- interstitial H in amorphous Sn-Zn oxide (Sn:Zn = 1:1), mean over sites: HSE06 hybrid DFT (remark: a learned potential made the glass; not checked against measurements; the RPA puts such levels lower in energy) charge transition level ε(+1/-1) below the CBM with the -1 state restricted to the hydride -1.09 eV
- alpha-SnO, Ag incorporated on the Sn sublattice (Ag_Sn): DD-RSH-CAM + a hydrogenic model with r²SCAN's band mass (remark: an unsure finite-size correction; less sure for a partly filled d or f shell; the host's gap may be too wide; this method missed its lab check) E_CBM - E(0/-) 0.45 eV